First-principles data

rev-vdW-DF2//r²SCAN+rVV10 run on Mo(110) with 0.9 F/nm² on the terrace, etch step *MoO + *F → MoOF(g) (the Mo is an adatom, and takes F from the terrace), surface unit cell of 1.12 nm² (remark: not checked against measurements; the open-shell product is less sure) finished: reaction energy to the separated products = 5.06 eV, energy change on desorption of the gaseous product = 5.43 eV, desorption energy of the gaseous product from its lowest adsorbed form found = 5.60 eV
optB88-vdW//rev-vdW-DF2 run on AlH2 + CuCl → AlH2Cl + Cu reaction with all species adsorbed on Al-terminated θ-CuAl2(001) (remark: this method puts whole depositions too far uphill; the surface itself rearranges) finished: ΔE of reaction with adsorbates at infinite separation = -0.03 eV